Within vdW-DF2, a neutral O vacancy (next to 2 Mo) in Ba2MoO4 (space group I4/mmm) (35-atom cell) is found to have a density of electronic states g(E) within roughly 0.4 eV on either side of the Fermi level of 0.497 states/eV per atom.
A sheet of AlNaP2Se6 (space group C2, No. 5) (1 layer) was studied in HSE06+D3, where its IP equals 6.78 eV.
manganese(II) fluorosulfate (space group P-3, No. 147) was studied in MACE-MPA-0+D3(BJ) (machine-learned potential), where its V/N equals 15.8 Å3/atom.
Within HSE06 hybrid DFT, a (001)-oriented In2PdZr surface (space group Cmcm, No. 63) (13.9 Å film) is found to have a work function Φ of 4.11 eV.
Within DFT (PBEsol), Mo2V3Ti2 (space group C2/m, No. 12) is found to have a density of electronic states g(E) within roughly 0.4 eV on either side of the Fermi level of 1.380 states/eV per atom.
The Al_B defect in FeW2B2 (space group P4/mbm, No. 127) (1 in 12) was studied in DFT (PBEsol), where its substitution energy E_sub equals 3.07 eV.
a (110)-oriented Ru3Nb2Y surface (space group P4/mmm, No. 123) (8.9 Å film) was studied in r2SCAN+SOC, where its work function Φ equals 4.00 eV.
a (010)-oriented CaSr5O6 surface (space group C2/m, No. 12) (16.1 Å film) was studied in HSE12, where its conduction band minimum below the vacuum level equals 0.93 eV.
CuRbTe3 (space group C2/c, No. 15) was studied in r2SCAN meta-GGA, where its V/N equals 33.0 Å3/atom.
a (010)-oriented ZnHgCdSe3 surface (space group Cm, No. 8) (4.2 Å film) was studied in HSE06 hybrid DFT, where its mean nearest-neighbour distance equals 2.458 angstrom, its extent of the slab's atomic coordinates along the surface normal equals 2.535 angstrom and its shortest interatomic distance d_min equals 2.381 angstrom.
The V_At[0] defect (2-fold site) in HfAt4 (space group P-1, No. 2) (30-atom cell, Hf-rich) was studied in DFT (PBEsol) (remark: doubtful: it includes the strain energy of another functional's geometry), where its formation energy E_f equals 1.70 eV.
Within r2SCAN meta-GGA, the Mn_In defect in delafossite silver indium oxide (1 in 7) is found to have a net μ_spin per cell of 4 Bohr magnetons and a max. atomic spin moment m_s of 3.525 Bohr magnetons.
Within PET-OMat-S+D3(BJ) (machine-learned potential), AlGaInP3 (space group Cc, No. 9) is found to have an incompressibility of 77 GPa.
Within DFT (PBEsol), KClF6 (space group R-3) (remark: doubtful) is found to have an electron effective mass m* of 2.99 mₑ.
Within DFT (PBEsol), the V_S[0] defect (site 1 of 2) in SnCdK2S4 (space group C2, No. 5) (32-atom cell, from the pure elements) is found to have a formation energy E_f of 1.59 eV.
a (010)-oriented Rh3Mn2Si surface (space group Cmmm, No. 65) (6.3 Å film) was studied in HSE06 hybrid DFT, where its computed bandgap equals 0.00 eV.